Simulation summary

formula & symmetry & system & method & remark & result \\
\hline
rubidium dihydrogen phosphite & P2$_1$/c & Tb incorporated on the Rb sublattice ($\mathrm{Tb_{Rb}}$), site multiplicity 4, Wyckoff letter e, coordinates 0.05 0.02 0.23 & r²SCAN with HSE06 band edges & further charges may be stable; 4f levels left out & (2+/0) charge transition level above the VBM 4.94 eV; (2+/0) charge transition level below the CBM 3.16 eV \\
(001)-oriented Bi$_3$ScSe$_6$ surface & P2$_1$/m & terminated by Se over Se, Bi and Bi, from the bulk band edges & DFT-HSE06 & - & E$_{vac}$ − E$_{CBM}$ 4.8 eV \\
(100)-oriented Ga$_2$Ge$_2$O$_7$ surface & P2$_1$/c & terminated by O over Ga & DFT-r2SCAN & - & displacement of surface oxygen atoms away from the middle of the slab 0.14 Å \\
LiZn(CO$_3$)(OH) & Pmn2$_1$ & Li self-interstitial ($\mathrm{Li_{i}}$), defect formation energy minimized over growth conditions & r²SCAN with HSE06 band edges & further charges may be stable & formation energy (E$_F$ = E$_g$/2) 1.46 eV \\
C8H11NO7 & P-1 & (1-10) surface, ending in HO over O & r²SCAN+rVV10 & - & displacement of surface hydrogen atoms away from the middle of the slab -0.12 Å; displacement of surface oxygen atoms away from the middle of the slab -0.07 Å \\
Ca2HfO4 & Pbam & Ca vacancy, in the growth that favours it most & r²SCAN with HSE06 band edges & - & formation energy (E$_F$ = E$_g$/2) 0.63 eV \\
Ba$_5$In$_4$Te$_4$S$_7$ & Imm2 & interchange of one Ba atom and one In atom, charge: 0 & r²SCAN+rVV10 & ends as another defect, in which an exchanged atom lies far from the site that it was given & ΔE for site exchange of a nearby atom pair 2.44 eV \\
Zn$_2$TeSe & R3m & F incorporated on the Te sublattice ($\mathrm{F_{Te}}$) & r²SCAN+rVV10 with HSE06 band edges & - & (+/−) charge transition level above the VBM 1.23 eV; (+/−) charge transition level below the CBM 0.32 eV \\
CdSnAsP & I2$_1$2$_1$2$_1$ & In incorporated on the Cd sublattice ($\mathrm{In_{Cd}}$) & DFT-HSE06 & - & (+/0) charge transition level above the VBM 0.75 eV; (+/0) charge transition level below the CBM 0.00 eV \\
IGZO & P2/m & Mg incorporated on the Zn sublattice adjacent to W incorporated on the In sublattice ($\mathrm{Mg_{Zn}}$–$\mathrm{W_{In}}$), chemically ordered alloy & DFT-HSE06 & Mg_Zn–W_In(+3) may not be converged & (3+/2+) charge transition level above the VBM 2.05 eV; (3+/2+) charge transition level below the CBM 0.93 eV \\
monoclinic hafnia & - & F incorporated on the O sublattice adjacent to Lu incorporated on the Hf sublattice ($\mathrm{F_{O}}$–$\mathrm{Lu_{Hf}}$) & DFT-r2SCAN & - & lowest energy found at a separation of 4.87 Å relative to the nearest-neighbor pair (charge state 0) 0.32 eV; lowest energy found at a separation of 4.98 Å relative to the nearest-neighbor pair (charge state 0) 0.33 eV \\
Cu$_2$CdSnSe$_2$S$_2$ & Fmm2 & antisite S on the Se sublattice ($\mathrm{S_{Se}}$), defect formation energy minimized over growth conditions & r²SCAN with HSE06 band edges & - & formation energy (E$_F$ = E$_g$/2) 0.02 eV \\
Tb$_3$CuSiSe$_7$ & P6$_3$ & antisite Si on the Cu sublattice ($\mathrm{Si_{Cu}}$) & DFT-HSE06 & 4f levels left out & (3+/2+) charge transition level above the VBM 0.38 eV; (3+/2+) charge transition level below the CBM 1.97 eV; (2+/+) charge transition level above the VBM 0.94 eV; (2+/+) charge transition level below the CBM 1.41 eV \\
(01$\bar{1}$2)-oriented ilmenite silver bismuthate surface & - & terminated by O over O and Ag & DFT-r2SCAN & - & surface energy per unit area 0.6 J m-2 \\
cubic pyrochlore yttrium pyrogermanate & - & Y vacancy defect ($\mathrm{Vac_{Y}}$) & r²SCAN with HSE06 band edges & - & zero-phonon line (ZPL) for electron capture at q = -2 3.44 eV; Franck-Condon shift d$_{FC}$ for capture of an electron by a center of charge -2 1.29 eV; average phonon energy for electron capture in charge state -2 57 meV; lower limit on the Huang–Rhys factor for electron capture by a center of charge -2 22.5; classical CC-diagram barrier to nonradiative electron trapping by a defect of charge -2 0.90 eV; PL band maximum ħω_max for radiative capture of a CBM electron in charge state -2 2.16 eV \\
InAl11O17 & P63/mmc & (10-10) surface, ending in In (out of InAl6O3) over half a plane of O, Al6O3 (out of InAl6O3) and 2 O, from the bulk band edges & DFT-HSE06 & - & ionization potential 5.9 eV \\
4H-silicon carbide & P6$_3$mc & C-vacancy-assisted migration of C-site O, net charge 0 & DFT-r2SCAN & - & energy barrier for migration within the (0 0 1) plane 3.25 eV; maximum E$_{saddle}$ among steps that move the dopant 2.74 eV; upper bound to the energy barrier for migration in three dimensions 5.42 eV \\
In$_3$GaP$_4$ & P$\bar{4}$3m & vanadium incorporated on the Ga sublattice, defect formation energy minimized over growth conditions & r²SCAN with HSE06 band edges & - & formation energy (E$_F$ = E$_g$/2) 1.35 eV \\
cubic yttria & Ia$\bar{3}$ & Hf incorporated on the Y sublattice adjacent to H at an interstitial site ($\mathrm{Hf_{Y}}$–$\mathrm{H_{i}}$) & PBE0 & - & (2+/0) charge transition level above the VBM 3.55 eV; (0/−) charge transition level above the VBM 5.74 eV \\
SrLaCrO4 & I4mm & (110) surface, ending in half a plane of O over SrLaCrO2, from the bulk band edges & r²SCAN+U & - & ionization potential 4.8 eV \\
InAl$_3$P$_4$ & P$\bar{4}$3m & antisite P on the In sublattice ($\mathrm{P_{In}}$), defect formation energy minimized over growth conditions & r²SCAN with HSE06 band edges & - & formation energy (E$_F$ = E$_g$/2) 1.61 eV \\
(10$\bar{1}$4)-oriented Sr$_2$RhRuO$_6$ surface & R$\bar{3}$ & terminated by 2 O over Sr$_2$RhRuO$_2$, from the bulk band edges & DFT-r2SCAN & - & E$_{vac}$ − E$_{CBM}$ 5.1 eV \\
barium metasilicate & P2$_1$2$_1$2$_1$ & O self-interstitial ($\mathrm{O_{i}}$) & DFT-HSE06 & - & (+/0) charge transition level above the VBM 0.90 eV; (+/0) charge transition level below the CBM 5.49 eV \\
Be$_2$Ge$_2$As$_3$P & C2 & Sb incorporated on the Ge sublattice ($\mathrm{Sb_{Ge}}$) & r²SCAN with HSE06 band edges & - & number of unpaired electrons (q = +1) 0.00; number of unpaired electrons (q = 0) 1 \\